DFT results

When nitrogen substituting for carbon (N_C) in 3C-CSi (1/16 substitution) is calculated with rVV10, the computed maximum bandgap in the neighbourhood of the Fermi energy is 1.402 eV and the computed E_LUMO − E_HOMO is 0.000 eV. Measurements on undoped CSi (3C, F-43m) find a band gap of 2.36 eV (298 K).